When the etch step ClF(g) → Cl (on the site's own Si) + F (on the site's own Si), with the surface's Si-Si (the named bond) and Si-F parted (the first reaction of ClF near the Si-Si back bond of (*Si)3SiF) on Si(111):F with one F per top Si (A = 1.15 nm² per surface cell) is calculated with r²SCAN+rVV10, the ZPVE correction to the activation barrier from the adsorbed state is -0.05 eV, the ZPE(TS) − ZPE(separated reactants) is -0.02 eV, the zero-point correction to the adsorption energy before reaction is 0.03 eV and the ZPVE correction to ΔE_rxn (product relative to separated reactants) is 0.06 eV. We ran r²SCAN+rVV10 on the reaction O-HfCl3* + H2O2 → O-HfCl2(OOH)* + HCl (co-reactant's ligand exchange; following O-H* + HfCl4 → O-HfCl3* + HCl; the grafted Hf is bonded to one O and one OH of the surface) on SiO2(101) surface (α-cristobalite) bearing 4.9 OH/nm² as single silanols (lateral cell area of 1.63 nm²) and found that its difference in zero-point energy between the transition state and the adsorbed state is -0.09 eV, its zero-point correction to ETS, with the separated reactants as the zero of energy is -0.03 eV, its zero-point energy correction to the adsorption energy before reaction is 0.05 eV and its zero-point energy correction to the reaction energy from the separated reactants to the separated products is -0.10 eV.